formula & symmetry & method & result \\
\hline
As4 Ba2 Pd3 Sc1 & P$\bar{4}$m2 & r2SCAN & occupation n_5p per Ba atom 6.0; normalized first moment of the occupied Ba 5p projected density of states about E$_{F}$ -13.38 eV; occupation n_3d per Sc atom 1.8; normalized first moment of the occupied Sc 3d projected density of states about E$_{F}$ -1.94 eV; occupation n_4d per Pd atom 9.3; normalized first moment of the occupied Pd 4d projected density of states about E$_{F}$ -3.05 eV \\
Al1 Mo4 W1 & C2/m & r2SCAN & occupation n_5d per W atom 4.8; normalized first moment of the occupied W 5d projected density of states about E$_{F}$ -2.82 eV; occupation n_4d per Mo atom 5.2; normalized first moment of the occupied Mo 4d projected density of states about E$_{F}$ -2.49 eV; occupation n_3p per Al atom 2.2; normalized first moment of the occupied Al 3p projected density of states about E$_{F}$ -3.10 eV \\
Ag2 Au1 In1 & I$\bar{4}$m2 & r2SCAN & occupation n_5p per In atom 2.6; normalized first moment of the occupied In 5p projected density of states about E$_{F}$ -3.57 eV \\
LaMgPt2Ga & I-4m2 & r2SCAN & occupation n_4s per Ga atom 1.4; normalized first moment of the occupied Ga 4s projected density of states about E$_{F}$ -6.81 eV; occupation n_4p per Ga atom 2.4; normalized first moment of the occupied Ga 4p projected density of states about E$_{F}$ -3.41 eV \\
Au5 Li3 & Cmmm & r2SCAN & occupation n_5d per Au atom 9.8; normalized first moment of the occupied Au 5d projected density of states about E$_{F}$ -4.43 eV \\
La2Ru2Ga2B & C2/m & r2SCAN & occupation n_5d per La atom 2.0; normalized first moment of the occupied La 5d projected density of states about E$_{F}$ -2.34 eV; occupation n_4f per La atom 0.2; normalized first moment of the occupied La 4f projected density of states about E$_{F}$ -1.61 eV; occupation n_4d per Ru atom 7.3; normalized first moment of the occupied Ru 4d projected density of states about E$_{F}$ -2.25 eV \\
In2 S2 Te1 & I4$_{1}$md & r2SCAN+rVV10 & occupation n_5s per In atom 1.0; mean energy of the filled indium 5s states measured from the valence band edge -5.75 eV; occupation n_5p per In atom 1.6; occupation n_5s per Te atom 1.8; mean energy of the filled tellurium 5s states measured from the valence band edge -9.90 eV; occupation n_5p per Te atom 4.4 \\
O32 Pd16 Sr3 & P$\bar{1}$ & r2SCAN & occupation n_4d per Pd atom 8.0; normalized first moment of the occupied Pd 4d projected density of states about E$_{F}$ -4.57 eV; occupation n_2p per O atom 4.9; normalized first moment of the occupied O 2p projected density of states about E$_{F}$ -4.60 eV \\
ScTi2ZnN & P4/mmm & r2SCAN & occupation n_3d per Sc atom 2.0; normalized first moment of the occupied Sc 3d projected density of states about E$_{F}$ -2.10 eV; occupation n_3d per Ti atom 2.9; normalized first moment of the occupied Ti 3d projected density of states about E$_{F}$ -1.82 eV; occupation n_3d per Zn atom 9.9; normalized first moment of the occupied Zn 3d projected density of states about E$_{F}$ -7.01 eV \\
Co2 Ni1 O6 Rh1 & R3 & r2SCAN+U & occupation n_3d per Ni atom 8.2; normalized first moment of the occupied Ni 3d projected density of states about E$_{F}$ -3.33 eV; occupation n_3d per Co atom 7.1; normalized first moment of the occupied Co 3d projected density of states about E$_{F}$ -2.87 eV; occupation n_4d per Rh atom 6.9; normalized first moment of the occupied Rh 4d projected density of states about E$_{F}$ -3.61 eV \\
Zr12Co6In & Im-3 & r2SCAN & occupation n_5p per In atom 2.7; normalized first moment of the occupied In 5p projected density of states about E$_{F}$ -2.24 eV \\
K1 O4 S1 Tl1 & P2$_{1}$/m & r2SCAN & occupation n_3p per K atom 6.0; mean energy of the filled potassium 3p states measured from the valence band edge -11.18 eV; occupation n_6s per Tl atom 1.9; mean energy of the filled thallium 6s states measured from the valence band edge -2.17 eV; occupation n_6p per Tl atom 0.5; mean energy of the filled thallium 6p states measured from the valence band edge -2.99 eV \\
Pd8AlGe2 & C2/m & r2SCAN & occupation n_4p per Ge atom 2.6; normalized first moment of the occupied Ge 4p projected density of states about E$_{F}$ -4.33 eV \\
I3 Pu1 & Cmcm & r2SCAN+rVV10 & occupation n_6d per Pu atom 2.1; occupation n_5f per Pu atom 5.3; mean energy of the filled plutonium 5f states measured from the valence band edge -0.95 eV; occupation n_5p per I atom 5.1; mean energy of the filled iodine 5p states measured from the valence band edge -2.31 eV \\
RuRh & P-3m1 & r2SCAN & occupation n_4d per Ru atom 7.1; normalized first moment of the occupied Ru 4d projected density of states about E$_{F}$ -3.50 eV; occupation n_4d per Rh atom 8.1; normalized first moment of the occupied Rh 4d projected density of states about E$_{F}$ -3.22 eV \\
Ca1 Ni1 Sr1 & P2$_{1}$/m & r2SCAN+rVV10 & occupation n_3d per Ni atom 9.1; normalized first moment of the occupied Ni 3d projected density of states about E$_{F}$ -1.61 eV \\
O9 Ta2 Te2 & P2$_{1}$/c & r2SCAN & occupation n_2p per O atom 4.9; mean energy of the filled oxygen 2p states measured from the valence band edge -2.31 eV \\
Au1 In3 Pd4 & P4/mmm & r2SCAN & occupation n_5p per In atom 2.1; normalized first moment of the occupied In 5p projected density of states about E$_{F}$ -3.90 eV \\
Rb2Cu3PaCl12 & C2/m & r2SCAN+U+rVV10 & occupation n_4p per Rb atom 6.0; normalized first moment of the occupied Rb 4p projected density of states about E$_{F}$ -10.61 eV; occupation n_3d per Cu atom 9.5; normalized first moment of the occupied Cu 3d projected density of states about E$_{F}$ -3.58 eV; occupation n_6d per Pa atom 2.5; occupation n_5f per Pa atom 1.6 \\
KNa$_{2}$P$_{3}$O$_{6}$N$_{3}$H$_{3}$·2H$_{2}$O & P$\bar{1}$ & r2SCAN & occupation n_3p per K atom 6.0; mean energy of the filled potassium 3p states measured from the valence band edge -11.49 eV; occupation n_3p per P atom 1.3; mean energy of the filled phosphorus 3p states measured from the valence band edge -5.39 eV; occupation n_2p per O atom 5.1; mean energy of the filled oxygen 2p states measured from the valence band edge -2.52 eV \\
Sn3 Ti12 Zn1 & Pmmm & r2SCAN & occupation n_5p per Sn atom 3.4; normalized first moment of the occupied Sn 5p projected density of states about E$_{F}$ -3.12 eV \\
Ba2 Br6 Na1 Tl1 & R3 & r2SCAN+rVV10 & occupation n_6s per Tl atom 2.0; mean energy of the filled thallium 6s states measured from the valence band edge -3.17 eV; occupation n_6p per Tl atom 0.9; occupation n_5p per Ba atom 6.0; mean energy of the filled barium 5p states measured from the valence band edge -11.66 eV; occupation n_4p per Br atom 5.7 \\
Ca1 Mg8 Zn4 & I4/mmm & r2SCAN & occupation n_3d per Zn atom 10; normalized first moment of the occupied Zn 3d projected density of states about E$_{F}$ -7.54 eV \\
K2 Mn1 S1 Se2 & P$\bar{1}$ & r2SCAN+rVV10 & occupation n_3p per S atom 4.8; mean energy of the filled sulfur 3p states measured from the valence band edge -3.10 eV \\